Computed values

compound & symmetry & case & method & remark & result \\
\hline
bismuth cluster (n = 5) on a bare monoclinic-phase HfO$_{2}$($\bar{1}$11) substrate & - & lowest-energy isomer identified, without surface reaction & r2SCAN+rVV10 & this method missed its lab check & binding energy per atom relative to isolated adatoms (positive = bound) 1.21 eV; E_(N−1) + E$_{1}$ − E$_{N}$ (adsorbed clusters and isolated adatom) 0.77 eV; cluster binding energy per atom with respect to atoms in vacuum (> 0 if bound) 2.17 eV; dissociation energy into adsorbed 3-atom and 2-atom clusters 0.90 eV \\
MoF5 adsorbed on Mo/Si-terminated tetragonal MoSi2(110) & - & - & rev-vdW-DF2 & - & ΔZPE of adsorption 0.02 eV; net charge of the adsorbed species by Bader analysis -1.27 e; ΔΦ (after minus before adsorption) at one adsorbate per 1.25 nm² 1.37 eV; wavenumber of the stiffest harmonic adsorbate mode 605 1/cm \\
a-Si$_{2}$N$_{2}$O & - & reaction Si-O + HF → Si-F + H-O of one molecule with one Si-O bond, one bond chosen for a low TS, 1.63 Å long, coordination 3 O + 1 N at the attacked Si and 2 Si at the leaving O, angle at that O 122° & r2SCAN+rVV10 & this method missed its lab check on reaction energies; a learned potential made the glass; the attacked bond doesn't fully break & ΔE$_{r}$ with respect to the isolated gas molecule and the empty glass host (exothermic if < 0) -0.76 eV \\
Si-doped t-HfO$_{2}$ (P42/nmc, 6.25% Si on cation sites) & - & epitaxially strained to the (001) plane of the polar phase at 0% biaxial strain, in its own lowest-energy orientation, single Hf$_{30}$Si$_{2}$O$_{64}$ SQS & LDA & not checked against measurements; the tetragonal cell is distorted, and is tetragonal only on average & ⟨ε$_{∞}$⟩ 5.02 \\
cubic iridium (Ir) & Fm$\bar{3}$m & [011] step on the (100) surface, stepped (5 $\bar{1}$ 1) face without reconstruction, monolayer steps, 6.8 Å terrace width, 8-coordinate Ir atom counting bonds up to 3.25 Å & PBEsol & - & displacement Δz from the ideal bulk site along the outward normal of the vicinal surface -0.11 Å; mean signed deviation of bond lengths from their bulk values -1.7 %; occupied d-band center relative to the Fermi level -3.02 eV \\
isolated system of one neutral carbon atom and one neutral cadmium atom & - & energies in the center-of-mass system, classical scattering by the repulsive branch of the lowest state identified & scalar-relativistic LDA & not checked against measurements & transport cross section at 100 eV 2.56 Å²; transport cross section at 300 eV 1.49 Å²; transport cross section at 1000 eV 0.732 Å²; transport cross section at 3000 eV 0.319 Å² \\
Si(001)-(2×1) surface terminated with hydrogen except at the reaction site & - & band of the symmetric Si-H stretch of SiH2 bonded to Cl and Sn (one mode per cell) at the reacting site after the step SiH2Cl2(g) → SiH2Cl* + Cl* (at the two atoms of one dimer (bare Si and bare Sn)), simulation cell of 2.4 nm² & r2SCAN+rVV10 & the product may have lower forms & wave number (harmonic) 2206 1/cm; anharmonicity-corrected wavenumber (Morse model) 2128 1/cm; harmonic frequency of the deuterated isotopologue (D replacing H) 1578 1/cm \\
Sb at the Σ9 (221)[1-10] symmetric tilt grain boundary in fcc Cu & - & one solute atom per 0.77 nm² & r2SCAN & not checked against measurements & free-surface segregation energy, ΔE$_{seg}$^FS, relative to substitutional solute in bulk Cu, with the solute where cleavage leaves it (negative = segregation favored) -1.71 eV \\
the aqueous cleavage of the Si-O bond of Si(NH2)2(OH)-OSiH3 (a cluster model of silicon oxynitride) by F⁻ & - & 3 further explicit waters, etchant at 1 mol/L, associative path & PBE0-D3(BJ)/SMD//B3LYP-D4 & this method missed its lab check; the change with temperature is unreliable & base-10 logarithm of the per-bond Eyring rate in s⁻¹ at 80 °C and an etchant concentration of 1 mol L⁻¹ 1.3 \\
gamma2′-AuCd & - & after r2SCAN structural relaxation, unit cell with b < a < c & r2SCAN + spin-orbit coupling & - & ballistic conductance per unit area across the (111) plane 0.785 ×10¹⁵ S/m² \\
isolated system of one neutral calcium atom and one neutral osmium atom & - & head-on impact, CM-frame energies, lowest electronic state obtained & scalar-relativistic Hartree-Fock & not checked against measurements; lacks spin-orbit coupling, which matters here & internuclear separation at closest approach for E = 3 eV 2.041 Å; internuclear separation at closest approach for E = 10 eV 1.636 Å; internuclear separation at closest approach for E = 30 eV 1.358 Å; internuclear separation at closest approach for E = 100 eV 1.080 Å \\
thermal-mode ALD of TaSi$_{2}$, step 1 TaI$_{5}$, step 2 SiH$_{3}$CH$_{3}$, on the Si-terminated TaSi$_{2}$(10$\bar{1}$2) growth surface & - & doses: 10 Pa for 2 s then 100 Pa for 10 s, with 5 s purges & a mean-field microkinetic model on optB88-vdW//rev-vdW-DF2 (worse than guessing on published processes) & this model missed its lab check; growth from the precursor alone may be false; saturation is unsure, as dense layers rebuild the surface; etching, with solid C favoured; that may be false, as this functional puts deposition too far uphill; the amount may depend on the film's assumed reach & net growth per cycle (GPC) of Si at 400 °C -4.8 atoms/nm²; net growth per cycle (GPC) of Ta at 400 °C -2.4 atoms/nm² \\
4H-carborundum & - & point defect Fe$_\text{Si}$, 4H, hexagonal Si site, charge state +1, 1 unpaired electron, defect concentration 1×10²⁰ cm⁻³, free-carrier scattering neglected & HSE06 (partly with r2SCAN force constants) + T-matrix and Boltzmann transport & the same calculation in r2SCAN missed its lab check on dopants that give free carriers; the defect's scattering is probably a little low; leaves out scattering by the defect's spin or reorientation; from a small supercell, whose images affect the defect strongly & mean phonon-defect scattering rate at 2 THz (force-constant perturbation only) 0.13 ns⁻¹; mean phonon-defect scattering rate at 3 THz (force-constant perturbation only) 0.67 ns⁻¹; mean phonon-defect scattering rate at 4 THz (force-constant perturbation only) 2.2 ns⁻¹; mean phonon-defect scattering rate at 6 THz (force-constant perturbation only) 13 ns⁻¹; mean phonon-defect scattering rate at 8 THz (force-constant perturbation only) 85 ns⁻¹; mean phonon-defect scattering rate at 12 THz (force-constant perturbation only) 68 ns⁻¹ \\
added fluorine atom in amorphous Ti$_{35}$Si$_{22}$N$_{43}$ & - & mean across simulation boxes, uncorrected for zero-point motion & RPBE on rescaled r2SCAN geometries & not checked against measurements; for H in metallic glasses such barriers are mostly above the measured ones; a learned potential made the glass & activation energy Q$_{p}$ for permeation from gaseous F$_{2}$ on a per-atom basis -1.36 eV \\
N2O adsorbed on θ-TaN(0001), with a full layer of NH in the places of the next N & - & coverage 1.12 per nm², intact & rev-vdW-DF2 & not checked against measurements; an idealized termination; at best metastable, as a reacted form is lower in r2SCAN+rVV10 & adsorption energy (negative if bound) -0.16 eV \\
the gas-phase reaction InCl2Br → InCl2 + Br & - & - & a collision-limit estimate on r2SCAN-D4//PBE0-D3(BJ) & not checked against measurements & upper-bound log10 k(p→∞) at 200 °C, with k in s⁻¹ -17.0; upper-bound log10 k(p→∞) at 300 °C, with k in s⁻¹ -11.1; upper-bound log10 k(p→∞) at 400 °C, with k in s⁻¹ -7.0 \\
low-density non-crystalline InGaZnO$_{4}$ (mass density 5.53 g/cm³) & - & Ga atom (bonded to 4 O; 3.82 Å from the defect) at an O vacancy (charge +2; the missing O was bonded to 1 Ga and 2 Zn; nearest metals Zn at 2.3 Å, Ga at 2.3 Å, Ga at 3.0 Å, Zn at 3.2 Å and Ga at 3.8 Å) & r2SCAN & such values missed their lab check; a learned potential made the glass; includes a lasting rearrangement of the glass & NQCC C_Q for Ga-71 -20.5 MHz; η$_{Q}$ 0.43 \\
gas-phase reaction GaMe2(SMe) → GaMe2 + SMe & - & - & a collision-limit estimate on PBE0-D3(BJ) & not checked against measurements & upper-bound log10 k(p→∞) at 200 °C, with k in s⁻¹ -19.2; upper-bound log10 k(p→∞) at 300 °C, with k in s⁻¹ -12.6; upper-bound log10 k(p→∞) at 400 °C, with k in s⁻¹ -8.0 \\
asymmetric 48.2° grain boundary (5 -7 1)/(-1 -1 1) (Σ15) in L12 Zr3Al & - & - & r2SCAN & - & radius of the largest empty sphere, measured to the nearest nucleus 2.25 Å \\
reaction C2* → 2 C* on Mo/N-terminated β-Mo2N(001) & - & - & RPBE//rev-vdW-DF2 & the saddle has no imaginary mode on a rigid slab; a lower path, on which other bonds change too, may exist & E$_{TS}$ − E$_{IS}$, with the adsorbed reactant as initial state 1.85 eV \\
W & Im-3m & jump of one solute Rh atom into a neighboring W vacancy, 2.74 Å jump with fractional vector 0.5, 0.5, 0.5 & r2SCAN + a wind-force scattering model & this method missed its lab check; its sign is often wrong in transition metals & K (= Z*$_{w}$·ρ, j ∥ jump direction, negative along the electron flow) -430 μΩ-cm \\
Ru & P63/mmc & Ge on Ru's site & r2SCAN + defect scattering theory & - & direction-averaged residual resistivity per atomic percent in the dilute limit 7.70 μΩ cm per at.%; a-axis residual resistivity per atomic percent in the dilute limit 8.15 μΩ cm per at.%; out-of-plane (c-axis) residual resistivity per at.%, dilute limit 6.80 μΩ cm per at.% \\
L12 Al3Sc(111) / one sheet of graphene / L12 Al3Sc(111) junction & - & listed from the bottom up, matched at 3:16:3 surface cells, strained by up to 0.9%, each crystal's close-packed rows turned from the last one's by 30° then 30°, the two leads aligned, taking the sheet's zigzag rows & rev-vdW-DF2 & the same calculation in r2SCAN missed its lab check; an idealized interface & work of adhesion (between the graphene and the upper Al3Sc) 0.35 J/m² \\
amorphous multicomponent oxide with In, Ga and Zn cations in a mole ratio of 10:1:1 & - & O atom (bonded to 4 In; 2.64 Å from the defect) at interstitial H (charge -1; as H on metal; nearest metals In at 1.8 Å, In at 1.8 Å, In at 3.2 Å, In at 3.3 Å and In at 3.5 Å) & HSE06 on r2SCAN geometries & such values missed their lab check; a learned potential made the glass; usually not the lowest form at this charge; includes a lasting rearrangement of the glass & ¹⁷O QCC (C_Q) 2.24 MHz \\
SiCl4 adsorbed on amorphous SiO2 with 4.1 F per nm² & - & coverage 0.69 per nm², intact & HSE06-D3//r2SCAN+rVV10 & not checked against measurements; one small patch, and a learned potential made the glass; the surface is metastable, as it has a lower form & adsorption energy (negative if bound) -0.60 eV \\
Ti(CH$_{3}$)Br$_{3}$(ads) → TiBr$_{3}$(ads) + CH$_{3}$(ads) on Al$_{3}$Ti(110) with Al termination & - & - & RPBE//rev-vdW-DF2 & this method puts whole depositions too far uphill; the program warned about an electronic state & energy of reaction with all species adsorbed separately 0.02 eV \\
bare Pnma-NiSi(010) (shortest cell edge along b) & - & C atom (bonded to 3 H and C; one of 2 alike) of intact adsorbed acetylacetone (enol), θ = 0.89 nm⁻² & r2SCAN+rVV10 & the thin slab distorts; the surface is metastable, as it has a lower form & bond length d(C-H) 1.09 Å; r(C-C) 1.51 Å; Δz above the uppermost heavy atom of the adsorbate-free surface 2.8 Å \\
a Si dangling bond (backed by three Si) with added H near the interface of HfO2 on Si(001) & - & 0.7 Å into the Si from interface 2, the lower (001) face of Si against HfO2 & r2SCAN & one site in one model; this method missed its lab check & Si–H separation at charge state 0 1.533 Å; harmonic Si-H stretching-mode wavenumber (q = 0) 1931 1/cm; anharmonic Si-H stretch vibration wavenumber, q = 0 1857 1/cm; harmonic Si-D stretch wavenumber at charge state 0 1389 1/cm; anharmonic Si-D LVM wavenumber, q = 0 1350 1/cm \\
gaseous trifluoroiodomethane (CF3I) & - & C atom (bonded to 3 F and I), gas phase, single molecule & HSE06 ΔSCF on r2SCAN+rVV10 geometries & - & binding energy E$_{b}$ of the carbon 1s level with respect to the vacuum level on a scale anchored to one measured peak 299.21 eV; C 1s binding energy shift relative to C bonded to 4 H in gas-phase CH$_{4}$ 8.37 eV \\
hexagonal LuRu$_{3}$B$_{2}$ & P6/mmm & cell and coordinates from the r²SCAN meta-GGA & r2SCAN + Boltzmann transport with a constant mean free path & not checked against measurements & orbital magnetoresistance with the field perpendicular to the current (three-axis average, field × mean free path = 100 T nm) 1.6 %; orbital magnetoresistance with the field perpendicular to the current (three-axis average, field × mean free path = 1000 T nm) 37 %; longitudinal Lorentz-force magnetoresistance Δρ/ρ$_{0}$ (three-axis mean, B × mean free path = 100 T nm) 0.86 %; longitudinal Lorentz-force magnetoresistance Δρ/ρ$_{0}$ (three-axis mean, B × mean free path = 1000 T nm) 16 % \\
complexation equilibrium [Cu(H$_{2}$O)$_{6}$]²⁺ + C$_{3}$H$_{3}$N$_{2}$⁻ ⇌ [Cu(C$_{3}$H$_{4}$N$_{2}$)(OH)(H$_{2}$O)$_{3}$]⁺ + 2 H$_{2}$O in water & - & ligand, in any protonation state: pyrazole & r2SCAN-D4/SMD//B3LYP-D4 with 12 explicit outer waters & the same calculation in ωB97M-V/SMD missed its lab check; the method's mean absolute error on like measurements is 1.9 log units & log K for binding at 25 °C 13.0 \\
gas-phase reaction Cu(hfac)(thf) → Cu(hfac) + THF & - & hfac: hexafluoroacetylacetonato, thf: tetrahydrofuran & ωB97M(2)//PBE0-D3(BJ) & this method missed its lab check & bond dissociation energy at 298 K (as an enthalpy) 115.8 kJ mol⁻¹ \\